Simulation summary

Task: estimate the r2SCAN+U result for InRhTiO$_{5}$ in Pna2$_{1}$.
Answer: volume per atom 11 Å³ per atom

Q: What does DFT-r2SCAN give for FeRhAl2 in Pmmn?
A: The volume per atom is 13 Å³ per atom.

Q: What does DFT-r2SCAN give for ScTiVN$_{3}$ in P3m1?
A: The volume per atom is 10 Å³ per atom.

Q: What does r2SCAN+rVV10 give for Pd2HfTaSe6 in C2/m?
A: The volume per atom is 23 Å³ per atom.

Q: What does DFT-r2SCAN give for InWO$_{3}$ in P$\bar{1}$?
A: The volume per atom is 14 Å³ per atom.

Task: estimate the DFT-r2SCAN result for CuGa$_{2}$Si$_{2}$ in Cmcm.
Answer: volume per atom 18 Å³ per atom

Q: What does DFT-r2SCAN give for GdNbSiN4 in P21/c?
A: The volume per atom is 13 Å³ per atom.

Q: What does r2SCAN+rVV10 give for Ga$_{2}$TiS$_{5}$ in P2$_{1}$/m (no spin)?
A: The volume per atom is 22 Å³ per atom.

Q: What does DFT-r2SCAN give for TaRu$_{7}$ in P$\bar{6}$m2?
A: The volume per atom is 14 Å³ per atom.

Q: What does r2SCAN+rVV10 give for Cd$_{2}$BiBr in I$\bar{4}$2d (no spin)?
A: The volume per atom is 36 Å³ per atom.

Task: estimate the r2SCAN+rVV10 result for Cu3AsP in P-3m1.
Answer: volume per atom 15 Å³ per atom

Task: estimate the DFT-r2SCAN result for Mo$_{3}$N$_{4}$ in Pmma.
Answer: volume per atom 11 Å³ per atom

Q: What does r2SCAN+U give for MnTiO2 in I41/amd?
A: The volume per atom is 11 Å³ per atom.

Task: estimate the r2SCAN+U result for Li4Zn7CoMo8Re4O48 in R3m.
Answer: volume per atom 40 Å³ per atom

Task: estimate the DFT-r2SCAN result for Sc2Fe3Ru in P63/mmc.
Answer: volume per atom 15 Å³ per atom

Q: What does r2SCAN+rVV10 give for Ta2Ni4Ir3Se in Cmmm?
A: The volume per atom is 14 Å³ per atom.

Task: estimate the DFT-r2SCAN result for NbMoO2 in Pm.
Answer: volume per atom 13 Å³ per atom

Q: What does DFT-r2SCAN give for MgHfMn$_{2}$ in P1?
A: The volume per atom is 18 Å³ per atom.

Q: What does DFT-r2SCAN give for BaMgO2 in P3121?
A: The volume per atom is 17 Å³ per atom.

Q: What does DFT-r2SCAN give for SrZnSb$_{3}$ in C2/m?
A: The volume per atom is 29 Å³ per atom.

Q: What does r2SCAN+rVV10 give for Mg$_{2}$SnPBr$_{3}$ in P$\bar{3}$m1?
A: The volume per atom is 27 Å³ per atom.

Task: estimate the r2SCAN+rVV10 result for InZrSbO$_{6}$ in P2.
Answer: volume per atom 12 Å³ per atom

Q: What does DFT-r2SCAN give for Ag3ZnO2 in Pmm2?
A: The volume per atom is 15 Å³ per atom.

Q: What does r2SCAN+rVV10 give for MgB4O7 in Cc?
A: The volume per atom is 9 Å³ per atom.

Task: estimate the DFT-r2SCAN result for Ca$_{3}$Lu$_{2}$CrFe$_{4}$C$_{10}$ in Amm2.
Answer: volume per atom 12 Å³ per atom

Task: estimate the DFT-r2SCAN result for Cu$_{2}$RuO$_{3}$ in P2$_{1}$/m.
Answer: volume per atom 11 Å³ per atom

Task: estimate the DFT-r2SCAN result for Ag$_{2}$HfTiO$_{5}$ in P1.
Answer: volume per atom 13 Å³ per atom

Task: estimate the r2SCAN+rVV10 result for BiPtO4 in P1.
Answer: volume per atom 13 Å³ per atom

Q: What does DFT-r2SCAN give for Y$_{9}$Sb$_{7}$O$_{24}$ in R3?
A: The volume per atom is 16 Å³ per atom.

Q: What does DFT-r2SCAN give for KNaTiF$_{6}$ in Pnma?
A: The volume per atom is 15 Å³ per atom.

Q: What does r2SCAN+rVV10 give for MoO$_{2}$F in P4/mmm?
A: The volume per atom is 14 Å³ per atom.

Task: estimate the DFT-r2SCAN result for Ti4MnInGaAl in Pmmm.
Answer: volume per atom 17 Å³ per atom